Computed values

α-cristobalite SiO2(101) surface with 4.9 single silanol groups/nm², reaction O-SiMe(NMe2)2* + H2O → O-SiMe(NMe2)(OH)* + HNMe2 (co-reactant's ligand exchange; following O-H* + SiMe(NMe2)3 → O-SiMe(NMe2)2* + HNMe2; the grafted Si is bonded to one O of the surface), simulation box cross-sectional area: 1.63 nm2 / HSE06-D3(BJ)//r2SCAN+rVV10 with a CCSD(T) cluster correction (remark: not checked against measurements) / adsorption energy E_ads of the reactant (negative = exothermic) -0.72 eV / E(separated products) − E(separated reactants) -0.17 eV
OH-terminated amorphous HfO2 (6.7 OH nm⁻²), surface O atom (bonded to H and Hf, and to Ta of the adsorbate; 0.2 Å above the adsorbate-free surface's top heavy atom) beside the adsorbed product of the step O-H* + Ta(NtBu)(NEt2)3 → O-Ta(NtBu)(NEt2)2* + HNEt2, at a coverage of 0.84/nm² / r2SCAN on r2SCAN+rVV10 geometries (remark: one small patch, and a learned potential made the glass; the product may have lower forms) / atoms-in-molecules (AIM) charge on O in the ground state -1.33 e / Bader charge on core-ionised O, counting the hole's positive charge -0.82 e